Mn$_2$Ge (#194), +1% biaxial strain in the (0001) plane, other dimensions held; HSE06; calculated VBM–CBM gap 0.00 eV
Ta$_2$NbRu (#123), -2.25% biaxial strain in the (100) plane, other dimensions held; PBEsol; density of states within about 0.2 eV of the Fermi energy 0.494 states/eV per atom; Fermi-surface average of v$_F$ 5.753 10⁵ m/s; E$_{strain}$ 28.76 meV per atom; mean in-plane normal stress in the tension-positive convention -13.39 GPa